Compound & System & Theory & Remark & Result \\
\hline
the reaction CH3N(CH3)CH2C(CH3)(O)O* → CH3N(CH3)CHC(CH3)(O)O* + H* on Cu(111) & - & rev-vdW-DF2 & not checked against measurements & ΔE_rxn (species adsorbed separately) 0.72 eV \\
bare W(110) surface & reaction Mo(PhEt)2 → C16H19Mo* + H* (by C-H scission; Mo(PhEt)2 = bis(ethylbenzene)molybdenum) at a full inhibitor layer of butylphosphonic acid (bound by BuPO3H2 → PC4H10O3* + ½ H2; 5.4 per nm²), less one molecule per cell,, simulation cell cross-section 1.48 nm² & optB88-vdW//r²SCAN+rVV10 & not checked against measurements; the reference layer relaxed to a lower form & ΔE_rxn (separated reactants → adsorbed products) 1.24 eV \\
the reaction CH2C(CH2)CH2O* → tmm* + O* on Ru(10-15) & tmm: trimethylenemethane & optB88-vdW//rev-vdW-DF2 & not checked against measurements & ΔE_rxn (species adsorbed separately) -1.20 eV \\
the reaction CH2N(C)CH2* → CH2NC* + CH2* on Ni-terminated δ-Ni2Si(100) (axes b < a < c) & - & rev-vdW-DF2 & not checked against measurements & ΔE_rxn (species adsorbed separately) -0.22 eV \\
OH-terminated amorphous Al2O3 (7.2 OH nm⁻²) & reaction MoCl5 → MoCl4* + Cl* at a full inhibitor layer of ethanethiol (bound by EtSH + OH* → C2H5S* + H2O; 4.5 per nm²), simulation cell cross-section 1.11 nm² & rev-vdW-DF2//r²SCAN+rVV10 & not checked against measurements; a surface atom is drawn up, over an unknown barrier; one patch of a glass that a learned potential made; the slab has a lower form & ΔE_rxn (separated reactants → adsorbed products) -0.24 eV \\
surface reaction HI* + Cl* → HCl* + I* on the Mo(110) surface & - & RPBE//rev-vdW-DF2 & not checked against measurements & ΔE_rxn (species adsorbed separately) -0.10 eV \\
the reaction CHCHC* → CHC* + CH* on Rh(111) precovered with 4.0 N per nm² & 1.01 nm² cell & r²SCAN+rVV10//rev-vdW-DF2 & not checked against measurements; the slab's lower magnetic state isn't used & ΔE_rxn (species adsorbed separately) 0.21 eV \\
*Al(CH3)2 + *IrCl(CO)3 → *Al(CH3)2Cl + *Ir(CO)3 on the mixed Al/Ir-terminated IrAl(110) surface & - & rev-vdW-DF2 & this method puts whole depositions too far uphill & ΔE_rxn (species adsorbed separately) -0.86 eV \\
amorphous SiO2 with 4.1 Si-CH3 per nm² & reaction RuO4 → RuO4 (which only trades O with the surface, and is left with no bond to it), 1.45 nm² cell & HSE06-D3(BJ)//r²SCAN+rVV10 & not checked against measurements; a product has no bond to the surface, and might desorb; may include the release of crowding strain; one patch of a glass that a learned potential made; other bonds change too; the slab may have a lower form & ΔE_rxn (separated reactants → adsorbed products) -0.37 eV \\
elementary step NH2N* + * → NHN* + H* on Ir(111) & - & RPBE//rev-vdW-DF2 & not checked against measurements & ΔE_rxn (species adsorbed separately) -0.01 eV \\
reaction Co(tmeda)Cl2* → Co(CH3N(CH2)CH2CH2N(CH3)CH3)Cl2* + H* on Si-terminated CoSi2(111) & tmeda: tetramethylethylenediamine & RPBE//rev-vdW-DF2 & this method puts whole depositions too far uphill & ΔE_rxn (species adsorbed separately) 0.39 eV \\
OH-terminated amorphous TiO2 (4.1 OH nm⁻²) & reaction SiMe3(NMe2) → SiMe3* + NMe2* (SiMe3(NMe2) = (dimethylamino)trimethylsilane), simulation cell cross-section 1.46 nm² & optB88-vdW//r²SCAN+rVV10 & not checked against measurements; one patch of a glass that a learned potential made & reaction energy to the adsorbed products relative to the separated reactants (annealed surface) -1.43 eV \\
CCN* → CN* + C* on Si-terminated NbSi2(10-12) & - & optB88-vdW//rev-vdW-DF2 & not checked against measurements; the surface itself rearranges & ΔE_rxn (species adsorbed separately) 0.66 eV \\
otherwise H-covered Al0.25Ga0.75N(0001) & reaction CH3* + H* → CH4(g) (recombinative desorption) at two neighbouring top atoms (Ga-CH3 and Ga-H), H on three top atoms in four, 1.04 nm² cell & r²SCAN+rVV10 & not checked against measurements; one random arrangement of the alloy & ΔE_rxn (separated products) 2.12 eV; energy change of reaction up to the adsorbed products 2.02 eV; E_des (product) 0.09 eV \\
*SiCl3N(CH3)2 → *SiCl2N(CH3)2 + *Cl on t-MoSi2(112) (tetragonal phase, Si-terminated) & - & RPBE//rev-vdW-DF2 & not checked against measurements & ΔE_rxn (species adsorbed separately) -1.25 eV \\
Langmuir–Hinshelwood reaction of Ta(CH3)2(NH2)Cl2* with H* yielding Ta(CH3)(NH2)Cl2* and CH4* on N-terminated epsilon-TaN(10-11) & - & RPBE//rev-vdW-DF2 & this method puts whole depositions too far uphill & ΔE_rxn (species adsorbed separately) -0.16 eV \\
scission of chemisorbed CCHCHCHCHC into adsorbed CHCHCHC and adsorbed CHC on CsCl-type RuSi(110) with Ru/Si termination & - & rev-vdW-DF2 & not checked against measurements & ΔE_rxn (species adsorbed separately) 0.80 eV \\
CHC_ads → C2_ads + H_ads on aluminum-terminated theta-phase CuAl2(001) & - & RPBE//rev-vdW-DF2 & not checked against measurements; the surface itself rearranges & ΔE_rxn (species adsorbed separately) 0.44 eV \\
hydrogenated amorphous silicon carbonitride (SiCN:H) with 39% H (modelled as Si36N22C28H54) & reaction Si-C + H2 → Si-H + H-C of one molecule with one Si-C bond, at one 1.85 Å bond picked as typical, with the attacked Si bonded to 1 H, 1 N and 2 C, and the leaving C to 1 H and 3 Si at angles of 106°, 110° and 116° to the bond & r²SCAN+rVV10 & this method missed its lab check on reaction energies; the glass is a bond-switching model & reaction energy relative to the gas-phase molecule and the pristine glass (negative = exothermic) 1.56 eV \\
amorphous MoO3, OH coverage 4.1 nm⁻² (native MoOx model) & reaction O-H* + RuO4 → O* and (RuO4·H)*, simulation cell cross-section 1.46 nm² & HSE06-D3(BJ)//r²SCAN+rVV10 & not checked against measurements; one patch of a glass that a learned potential made & ΔE_rxn (separated reactants → adsorbed products) 0.55 eV \\
carbon-doped oxide (SiCOH) with one CH3 per Si (amorphous Si22C22O33H66 model) & reaction Si-O + HCl → Si-Cl + H-O of one molecule with one Si-O bond, at a typical Si–O–Si linkage of 133°, breaking bond 1.63 Å, target Si bonded to 3 O and 1 C, leaving O to 2 Si & PBE0-D3(BJ) on r²SCAN+rVV10 geometries & the same calculation in r2SCAN+rVV10 missed its lab check on reaction energies; the glass is a bond-switching model & reaction energy relative to the gas-phase molecule and the pristine glass (negative = exothermic) 0.34 eV \\
reaction SiN(CH3)2* → N(CH3)2* + Si* on Si-terminated C54-TiSi2(111) & - & rev-vdW-DF2 & not checked against measurements; the surface itself rearranges & ΔE_rxn (species adsorbed separately) -0.15 eV \\
decomposition of HCHO* into CH2* and O* over Ni/Si-terminated NiSi(010) (lattice constants ordered b < a < c) & - & rev-vdW-DF2 & not checked against measurements & ΔE_rxn (species adsorbed separately) -0.98 eV \\
reaction TaHCp2* → TaCp2* + H* on Si-terminated TaSi2(10-12) & - & rev-vdW-DF2 & this method puts whole depositions too far uphill & ΔE_rxn (species adsorbed separately) 0.23 eV \\